Simulation summary

crystal; system; functional; remark; site-averaged Ti polar displacement δ_a [angstrom]; mean Ti polar displacement along the b axis [angstrom]; mean polar displacement Δ_Ti along c [angstrom]
rutile-type TiO2 with 1 Y and 1 P substituted on the Ti sublattice per 16-formula-unit cell; most stable configuration found, cell and ions fully relaxed, P1 symmetry, ideal rutile axes (a ≤ b); r2SCAN+rVV10; "not checked against measurements; the rutile cell can't hold a distortion that may lower it; undoped rutile TiO2 comes out much too soft; includes local shifts around the defects"; 0.007; 0.027; 0.045